DFT results

1. orthorhombic Ti2GeO6 (space group Pbcn, #60): r²SCAN K0 243 GPa